The reaction Si-H + HF → Si-F + H2 of one molecule with one Si-H bond in amorphous SiCN:H with a hydrogen content of 39 at.% (simulation cell Si36N22C28H54) (at one 1.49 Å bond picked as typical, with the attacked Si bonded to 1 H and 3 C, and the leaving H to 1 Si) was studied in rev-vdW-DF2 on r2SCAN+rVV10 geometries (remark: barely checked against measurements; the glass is a bond-switching model; probably about 0.2 eV too low, to judge by coupled cluster on molecules), where its transition-state energy relative to the gas-phase molecule and pristine glass equals 1.13 eV and its activation energy Ea from the lowest-energy pre-reaction state at the bond equals 1.46 eV.
*CHCH(O)CHC + *O → *CCHCH(C)O + *OH on Ru(0001) was studied in harmonic transition-state theory on RPBE//rev-vdW-DF2, where its log10 of the site-normalized forward rate constant in s⁻¹ at unit coverages, 200 °C equals -1.7, its log10 of the site-normalized forward rate constant in s⁻¹ at unit coverages, 300 °C equals 1.0, its log10 of the site-normalized forward rate constant in s⁻¹ at unit coverages, 400 °C equals 2.9 and its log10 of the backward rate constant in site⁻¹ s⁻¹ at 300 °C and unit coverages equals 4.7.
The etch step F2(g) → 2 F (near the surface, with no covalent bond to it), with none of the surface's bonds parted, where F isn't free, but shares its unpaired electron with O, 2.0 Å away (the first reaction of F2 near the Si-O back bond of (*O)SiF3; once the site has reacted with 2 HF) on α-cristobalite SiO2(101), θ(F) = 4.9 nm⁻² (1.63 nm² cell) was studied in transition-state theory on RPBE//r2SCAN+rVV10 (remark: r2SCAN+rVV10 missed its lab check on barriers; a spin crossing wasn't calculated; another bond may react more easily; its electronic state is in doubt), where its log10 of the rate of passing over the activation barrier in s⁻¹ per available site, gas reactant at 1 Torr, 25 °C equals -21.9, its log10 of the rate of passing over the activation barrier in s⁻¹ per available site, gas reactant at 1 Torr, 250 °C equals -11.2 and its log10 of the rate of passing over the activation barrier in s⁻¹ per available site, gas reactant at 1 Torr, 600 °C equals -5.3.
an extra barium atom in CH2-bridged organosilicate glass (SiCOH) with a CH2 bridge fraction of 0.25 (charge +2, mean over cells) was studied in r2SCAN (remark: not checked against measurements; the glass is a bond-switching model), where its barrier to diffuse 10 Å from its lowest-energy site equals 1.59 eV.
rock salt Al0.67Sc0.33N with Gd on 4.17% of the cation sites (stress-free, one quasi-random Al30Sc16Gd2N48 cell) was studied in LDA (remark: the same calculation in r2SCAN+rVV10 missed its lab check), where its E − Ewz equals 57.7 meV per formula unit.
Within r2SCAN-D4//ωB97X-D3(BJ), gaseous Rh(C4H6)⁻ (singlet, anion of: (butadiene)rhodium) (remark: a ground state's spin is unsure) is found to have an E(triplet) − E(singlet) of -0.14 eV.
Within PBE0-D3(BJ)//ωB97X-D3(BJ), the gas-phase dissociative ionization e⁻ + BCl2(NHtBu) → BCl2⁺ + NHtBu + 2 e⁻ (remark: not checked against measurements) is found to have a thermodynamic threshold energy at 0 K of 12.85 eV.
BH3 on TiN(111) with surface NH groups at full coverage in the next nitrogen lattice positions (coverage 1.08 per nm², intact) was studied in rev-vdW-DF2 (remark: an idealized termination; a bond of the surface opens), where its min. d(B–N), adsorbate B to surface N equals 1.56 angstrom.
Within DD-r2SCAN, a Zn_Si center in disilicon dinitride oxide in #36 (net spin 3 μB at charge +1 and 2 μB at charge 0, in a metastable form at charge 0) (remark: the spin is unsure; from an extrapolated curve; such barriers missed their lab check, and real ones can be far lower) is found to have a classical hole-capture energy barrier from the crossing of the configuration-coordinate curves, initial charge 0 of 0.06 eV.
An O atom (bonded to 1 In, 1 Ga and 1 Zn; 3.46 Å from the defect) at an O vacancy (charge 0; the missing O was bonded to 2 In, 1 Ga and 1 Zn; nearest metals In at 1.9 Å, Zn at 2.0 Å, Ga at 2.0 Å, In at 2.1 Å and Zn at 3.3 Å) in amorphous InGaZnO4 was studied in r2SCAN (remark: not checked against measurements; a learned potential made the glass; with the core hole its sign may differ), where its initial-state ΔBE(O 1s) vs. the O mean in the defect-free film equals 0.07 eV and its initial-state ΔBE(O 1s) vs. the same atom without the defect equals -0.11 eV.
Within HISS, a Pt_i center in wurtzite gallium(III) nitride (net spin 1 μB at charge +1 and 0 μB at charge 0) (remark: such values missed their lab check) is found to have a relaxation energy in charge state +1, from the equilibrium geometry of charge state 0 of 0.65 eV, a Huang-Rhys parameter for charge state +1, from the relaxed geometry of charge state 0 of 30, an accepting-mode phonon energy ħΩ for charge state +1, along the +1/0 configuration coordinate of 18 meV, a relaxation energy in charge state 0, from the equilibrium geometry of charge state +1 of 0.94 eV, a Huang-Rhys parameter for charge state 0, from the relaxed geometry of charge state +1 of 31 and an accepting-mode phonon energy ħΩ for charge state 0, along the +1/0 configuration coordinate of 27 meV.
The band of the O-C stretch of CH3 bonded to O (the lower in wavenumber of 2 such; 2 modes per cell) at the reacting site after the step O-H* + Hf(OMe)4 → O-Hf(OMe)3* + MeOH on hydroxylated monoclinic HfO2(-111), with 2.3 terminal OH and 2.3 bridging OH per nm² (1.3 nm² cell) was studied in rev-vdW-DF2 (remark: not checked against measurements; the product may have lower forms), where its out-of-plane IR intensity per cell equals 21 km/mol.